Computed values

compound & functional & remark & log10 of the desorption rate constant in s⁻¹ (200 °C) & log10 of the desorption rate constant in s⁻¹ (300 °C) & log10 of the desorption rate constant in s⁻¹ (400 °C) \\
\hline
MoCl5* on Mo(111) & detailed balance with unit sticking on optB88-vdW//rev-vdW-DF2 & the same calculation in rev-vdW-DF2 missed its lab check on binding energies; some starts fell apart, so it may be short-lived & -53.8 & -41.3 & -32.5 \\